{"compound": "TiPd2CuAu", "space_group": "P21/m", "method": "DFT (r2SCAN)", "avg. Im ε_inter for λ from 800 to 2500 nm": 33}
{"compound": "W2Ru5AlB2", "space_group": "P4/mbm", "method": "DFT (r2SCAN)", "avg. Im ε_inter for λ from 800 to 2500 nm": 24}
{"compound": "SrRh3Si7", "space_group": "R-3c", "method": "DFT (r2SCAN)", "avg. Im ε_inter for λ from 800 to 2500 nm": 20}
{"compound": "Sc3PS2", "space_group": "P-3m1", "method": "DFT (r2SCAN)", "avg. Im ε_inter for λ from 800 to 2500 nm": 1.3}